Relaxed structures from a DFT study of these cases:
- Ir in place of one Ni atom 0.1 Å below the Ni/Si-terminated NiSi(010) surface; axes b < a < c
- Ir in place of one Ni atom 1.6 Å below the Ni/Si-terminated NiSi(010) surface; axes b < a < c
- Ir in place of one Ni atom 3.3 Å below the Ni/Si-terminated NiSi(010) surface; axes b < a < c
- Ir in place of one Ni atom 5.0 Å below the Ni/Si-terminated NiSi(010) surface; axes b < a < c

They can include metastable forms, forms that only their symmetry keeps from distorting, and reference structures, such as a clean host or a free molecule. Many lattices were held, and may come from another functional. Learned potentials proposed many of the starting structures, and made any amorphous part.

A slab (1 Ir, 27 Ni and 28 Si atoms), relaxed in rev-vdW-DF2 with the first 16 atoms held:
56
Lattice="7.6088 0 0 -0.6272 7.5829 0 0 0 23.6" pbc="T T F"
Ni 6.301 1.15 5.5
Ni 0.941 2.583 5.5
Si 3.208 2.787 5.5
Si 6.317 3.427 5.5
Ni 2.183 4.942 5.5
Ni 4.431 6.374 5.5
Si 6.699 6.578 5.5
Si 2.199 7.218 5.5
Si 4.782 0.365 7.181
Si 0.283 1.005 7.181
Ni 2.55 1.209 7.181
Ni 4.799 2.641 7.181
Si 0.664 4.156 7.181
Si 3.774 4.796 7.181
Ni 6.041 5 7.181
Ni 0.681 6.433 7.181
Si 3.195 2.792 8.836
Si 6.323 3.415 8.836
Si 6.688 6.581 8.835
Si 2.203 7.205 8.836
Ni 6.291 1.14 8.877
Ni 0.934 2.573 8.867
Ni 2.173 4.931 8.875
Ni 4.422 6.362 8.866
Si 4.752 0.363 10.515
Si 0.298 0.979 10.512
Ni 2.557 1.208 10.522
Ni 4.791 2.649 10.515
Si 0.64 4.154 10.526
Si 3.781 4.777 10.526
Ni 6.047 5.003 10.514
Ni 0.681 6.434 10.52
Ni 6.288 1.143 12.128
Ni 0.925 2.566 12.182
Si 3.19 2.784 12.207
Si 6.327 3.428 12.197
Ni 2.174 4.933 12.172
Ni 4.426 6.37 12.175
Si 6.688 6.587 12.205
Si 2.194 7.201 12.206
Ni 4.803 2.655 13.817
Si 4.78 0.373 13.859
Si 0.255 1.017 13.879
Ni 2.537 1.181 13.863
Si 0.675 4.158 13.868
Si 3.789 4.779 13.855
Ni 6.056 5.003 13.879
Ni 0.651 6.438 13.878
Ni 0.969 2.583 15.429
Ni 2.184 4.899 15.407
Ni 4.38 6.321 15.422
Si 3.24 2.819 15.521
Si 2.267 7.179 15.491
Ir 6.243 1.121 15.56
Si 6.426 3.477 15.57
Si 6.693 6.595 15.581

A slab (1 Ir, 27 Ni and 28 Si atoms), relaxed in rev-vdW-DF2 with the first 16 atoms held:
56
Lattice="7.6088 0 0 -0.6272 7.5829 0 0 0 23.6" pbc="T T F"
Ni 6.301 1.15 5.5
Ni 0.941 2.583 5.5
Si 3.208 2.787 5.5
Si 6.317 3.427 5.5
Ni 2.183 4.942 5.5
Ni 4.431 6.374 5.5
Si 6.699 6.578 5.5
Si 2.199 7.218 5.5
Si 4.782 0.365 7.181
Si 0.283 1.005 7.181
Ni 2.55 1.209 7.181
Ni 4.799 2.641 7.181
Si 0.664 4.156 7.181
Si 3.774 4.796 7.181
Ni 6.041 5 7.181
Ni 0.681 6.433 7.181
Si 3.198 2.791 8.833
Si 6.32 3.412 8.838
Si 6.688 6.583 8.838
Si 2.205 7.203 8.83
Ni 6.291 1.138 8.876
Ni 0.929 2.574 8.869
Ni 2.174 4.929 8.875
Ni 4.424 6.364 8.872
Si 4.755 0.37 10.524
Si 0.287 0.986 10.529
Ni 2.554 1.216 10.495
Ni 4.798 2.644 10.531
Si 0.638 4.156 10.527
Si 3.782 4.769 10.516
Ni 6.048 4.997 10.52
Ni 0.679 6.438 10.519
Ni 6.291 1.125 12.183
Ni 0.921 2.584 12.176
Si 3.196 2.791 12.211
Si 6.313 3.404 12.212
Ni 2.176 4.938 12.161
Ni 4.429 6.357 12.157
Si 6.697 6.571 12.209
Si 2.208 7.204 12.176
Si 4.86 0.299 13.912
Si 0.221 1.02 13.928
Ni 4.805 2.648 13.887
Si 0.654 4.169 13.878
Si 3.756 4.816 13.865
Ni 6.028 4.988 13.851
Ni 0.643 6.418 13.892
Ir 2.567 1.17 13.993
Ni 6.27 1.1 15.499
Ni 0.858 2.639 15.484
Si 6.33 3.417 15.536
Ni 2.146 4.914 15.459
Ni 4.447 6.265 15.49
Si 3.193 2.936 15.58
Si 6.678 6.598 15.563
Si 2.34 7.11 15.636

A slab (1 Ir, 27 Ni and 28 Si atoms), relaxed in rev-vdW-DF2 with the first 16 atoms held:
56
Lattice="7.6088 0 0 -0.6272 7.5829 0 0 0 23.6" pbc="T T F"
Ni 6.301 1.15 5.5
Ni 0.941 2.583 5.5
Si 3.208 2.787 5.5
Si 6.317 3.427 5.5
Ni 2.183 4.942 5.5
Ni 4.431 6.374 5.5
Si 6.699 6.578 5.5
Si 2.199 7.218 5.5
Si 4.782 0.365 7.181
Si 0.283 1.005 7.181
Ni 2.55 1.209 7.181
Ni 4.799 2.641 7.181
Si 0.664 4.156 7.181
Si 3.774 4.796 7.181
Ni 6.041 5 7.181
Ni 0.681 6.433 7.181
Si 3.201 2.791 8.843
Si 6.322 3.416 8.838
Si 6.686 6.583 8.833
Si 2.209 7.207 8.838
Ni 6.29 1.141 8.878
Ni 0.933 2.566 8.861
Ni 2.176 4.936 8.873
Ni 4.424 6.366 8.874
Si 4.767 0.368 10.54
Si 0.279 0.951 10.525
Ni 2.577 1.188 10.508
Ni 4.808 2.659 10.523
Si 0.627 4.193 10.483
Si 3.775 4.794 10.533
Ni 6.038 5.013 10.516
Ni 0.677 6.443 10.533
Ni 6.27 1.123 12.208
Ir 0.942 2.594 12.205
Si 3.281 2.788 12.237
Si 6.265 3.454 12.24
Ni 2.207 4.964 12.207
Ni 4.426 6.37 12.206
Si 6.693 6.548 12.242
Si 2.191 7.225 12.24
Si 4.796 0.369 13.926
Si 0.287 0.982 13.945
Ni 2.576 1.179 13.949
Ni 4.796 2.656 13.933
Si 3.775 4.82 13.926
Ni 6.038 4.999 13.94
Ni 0.664 6.435 13.921
Si 0.645 4.177 13.978
Ni 6.283 1.13 15.481
Ni 0.913 2.55 15.507
Si 3.167 2.869 15.549
Ni 2.164 4.921 15.485
Ni 4.415 6.351 15.488
Si 6.375 3.399 15.583
Si 6.663 6.648 15.582
Si 2.28 7.181 15.562

A slab (1 Ir, 27 Ni and 28 Si atoms), relaxed in rev-vdW-DF2 with the first 16 atoms held:
56
Lattice="7.6088 0 0 -0.6272 7.5829 0 0 0 23.6" pbc="T T F"
Ni 6.301 1.15 5.5
Ni 0.941 2.583 5.5
Si 3.208 2.787 5.5
Si 6.317 3.427 5.5
Ni 2.183 4.942 5.5
Ni 4.431 6.374 5.5
Si 6.699 6.578 5.5
Si 2.199 7.218 5.5
Si 4.782 0.365 7.181
Si 0.283 1.005 7.181
Ni 2.55 1.209 7.181
Ni 4.799 2.641 7.181
Si 0.664 4.156 7.181
Si 3.774 4.796 7.181
Ni 6.041 5 7.181
Ni 0.681 6.433 7.181
Si 3.205 2.822 8.836
Si 6.697 6.561 8.846
Si 2.224 7.176 8.802
Ni 6.286 1.129 8.872
Ni 0.911 2.589 8.861
Si 6.316 3.416 8.851
Ni 2.177 4.929 8.887
Ni 4.438 6.35 8.869
Si 4.828 0.328 10.559
Si 0.216 0.979 10.559
Ir 2.56 1.185 10.55
Ni 4.825 2.669 10.556
Si 0.651 4.143 10.559
Si 3.777 4.803 10.559
Ni 6.047 4.997 10.555
Ni 0.651 6.406 10.557
Ni 6.287 1.129 12.244
Ni 2.181 4.934 12.23
Ni 4.438 6.352 12.248
Ni 0.914 2.59 12.253
Si 3.203 2.817 12.274
Si 6.314 3.417 12.258
Si 6.698 6.557 12.266
Si 2.22 7.188 12.314
Si 4.781 0.365 13.941
Si 0.29 1.005 13.934
Ni 4.785 2.644 13.928
Si 0.661 4.16 13.936
Si 3.78 4.796 13.944
Ni 6.047 4.988 13.935
Ni 0.673 6.434 13.935
Ni 2.558 1.204 13.965
Ni 6.281 1.125 15.48
Ni 0.915 2.562 15.486
Ni 2.161 4.918 15.485
Ni 4.41 6.348 15.491
Si 3.173 2.857 15.585
Si 6.382 3.394 15.572
Si 6.661 6.649 15.575
Si 2.27 7.187 15.593
